{"formula": "Ba4SrSn11O16 (barium strontium tin oxide)", "sg": "Pm, no. 6", "xc": "r2SCANh", "net magnetic moment [μB per atom]": 0.00}
{"formula": "Rb2Nb3Cl9 (rubidium niobium chloride)", "sg": "C2/m, no. 12", "xc": "derived from HSE06, and from the study of self-trapping (r2SCAN, with the carrier's self-interaction removed), with any spin-orbit correction", "theoretical band gap, with any spin-orbit shift, less the depth of the self-trapped electron's level [eV]": 0.76}
{"formula": "Ca3Ni14Si", "sg": "Cmmm", "xc": "DFT (r2SCAN)", "volume [Å³ per atom]": 13.4}
{"formula": "ScIn3S6 (scandium indium sulfide)", "sg": "R3, no. 146", "xc": "hybrid DFT (HSE06)", "theoretical least direct gap [eV]": 2.51, "theoretical band gap with spin-orbit coupling [eV]": 2.36}
{"formula": "intermetallic Ti2TaTl", "sg": "P4/mmm, no. 123", "xc": "DFT (r2SCAN)", "bulk modulus [GPa]": 120}
{"formula": "Y6WO12 (yttrium tungsten oxide)", "sg": "R-3, no. 148", "xc": "DD-r2SCANH with spin-orbit coupling", "theoretical band gap [eV]": 5.37}
{"formula": "intermetallic BaHgPb", "sg": "C2/m, no. 12", "xc": "r2SCAN+rVV10", "volume [Å³ per atom]": 32.5}
{"formula": "intermetallic CaHg2Bi", "sg": "I4/mmm, no. 139", "xc": "r2SCAN+rVV10", "formation energy [eV per atom]": -0.47}